Calculated properties

Formula  Symmetry  Case  Method  Remark  Surface energy σ [J/m2]
LaAlTe3  I-4m2  (100)-oriented surface, 4.4-Å-thick slab  GGA-PBEsol  -  0.36
Al3AsSb2  Imm2  (010) surface, 12.7 Å film  PET-OMat-S (machine-learned potential)  -  0.54
In2ScAlAs4  P3m1  (11-20) surface, 8.4 Å film  GGA-PBEsol  -  0.58
alpha-CdSO4  -  (100)-oriented surface, 9.8-Å-thick slab  GGA-PBE  doubtful: it includes the strain energy of another functional's geometry  0.44
GeSn2N4  P21/m  (010)-oriented surface, 8.3-Å-thick slab  MACE-MPA-0 (machine-learned potential)  -  1.31
ThCr2Si2-type BaRh2As2  I4/mmm  (101)-oriented surface, 11.5-Å-thick slab  r2SCAN meta-GGA  doubtful: it includes the strain energy of another functional's geometry  0.83
NaCl-type LaS  -  (001)-oriented surface, 14.5-Å-thick slab  GGA-PBEsol  -  0.66
TiAl4  C2/m  (110)-oriented surface, 9.0-Å-thick slab  WC  doubtful: it includes the strain energy of another functional's geometry  1.45